DFT results

Co₆GeMn₅ (No. 71) by r2SCAN => total magnetic moment per atom 1.75 Bohr magnetons per atom
InSn₄ (No. 191) by PBEsol => total magnetic moment per atom 0.00 Bohr magnetons per atom
CaCu₄P₂ (No. 166) by r2SCAN => total magnetic moment per atom 0.00 Bohr magnetons per atom
cadmium telluride (No. 205) by r2SCAN+rVV10 => total magnetic moment per atom 0.00 Bohr magnetons per atom
Hf₈Se₁₈Th (No. 166) by r2SCAN+rVV10 => total magnetic moment per atom 0.00 Bohr magnetons per atom
BaCaHgSb₂ (No. 36) by r2SCAN+rVV10 => total magnetic moment per atom 0.00 Bohr magnetons per atom
Ge3Te2Se (P3m1) by r2SCANh => total magnetic moment per atom 0.00 Bohr magnetons per atom
BiCs₃Te₃ (No. 15) by r2SCAN+rVV10 => total magnetic moment per atom 0.00 Bohr magnetons per atom
CuN₃Zr₂ (No. 166) by r2SCANh => total magnetic moment per atom 0.00 Bohr magnetons per atom
MnSiP5 (C2/m) by r2SCAN => total magnetic moment per atom 0.00 Bohr magnetons per atom
zinc hexafluorogermanate (No. 148) by r2SCAN => total magnetic moment per atom 0.00 Bohr magnetons per atom
BaAs2O6 (P-31m) by HSE06 => total magnetic moment per atom 0.00 Bohr magnetons per atom
Na5Te (Pmmn) by r2SCAN => total magnetic moment per atom 0.00 Bohr magnetons per atom
Ag₂As₂GaNbO₁₀ (No. 33) by r2SCAN+rVV10 => total magnetic moment per atom 0.00 Bohr magnetons per atom
AlCd₂GaSb₂Te₂ (No. 6) by r2SCAN+rVV10 => total magnetic moment per atom 0.00 Bohr magnetons per atom
Al₆Ni₁₂Sb (No. 148) by r2SCAN => total magnetic moment per atom 0.00 Bohr magnetons per atom
GaLa₂Li₂Pr₄ (No. 139) by r2SCAN (remark: 4f moments left out) => total magnetic moment per atom 0.00 Bohr magnetons per atom
AlAs₄Cd₄Li (No. 111) by r2SCAN => total magnetic moment per atom 0.00 Bohr magnetons per atom
O₂SbTl (No. 15) by r2SCAN => total magnetic moment per atom 0.00 Bohr magnetons per atom
PdAl2 (Fm-3m) by LDA => total magnetic moment per atom 0.00 Bohr magnetons per atom
NaNbO₅Si (No. 14) by r2SCAN+rVV10 => total magnetic moment per atom 0.00 Bohr magnetons per atom
H₂I₄Zn₃ (No. 15) by HSE06 => total magnetic moment per atom 0.00 Bohr magnetons per atom
CoGeNb₂O₈ (No. 12) by r2SCAN+U => total magnetic moment per atom 0.00 Bohr magnetons per atom
B₆LiSi₁₁ (No. 53) by r2SCAN => total magnetic moment per atom 0.00 Bohr magnetons per atom
FeRu3Si4 (R3) by r2SCAN (remark: the magnetic order is undecided) => total magnetic moment per atom 0.01 Bohr magnetons per atom
Na5Li2Te2 (P4/nmm) by r2SCAN => total magnetic moment per atom 0.00 Bohr magnetons per atom
CeO₈Pd₆ (No. 200) by r2SCAN => total magnetic moment per atom 0.00 Bohr magnetons per atom
NbP₄Si₂ (No. 160) by r2SCAN+D4 (remark: the magnetic order is undecided) => total magnetic moment per atom 0.09 Bohr magnetons per atom
AlB₅Zr₃ (No. 155) by r2SCAN => total magnetic moment per atom 0.00 Bohr magnetons per atom
LiInSi2N4 (I-42m) by r2SCAN => total magnetic moment per atom 0.00 Bohr magnetons per atom
trifluorosulfonium tetrafluoroborate (No. 147) by HSE06+D3 => total magnetic moment per atom 0.00 Bohr magnetons per atom
BiO₃Rb (No. 63) by HSE06 => total magnetic moment per atom 0.00 Bohr magnetons per atom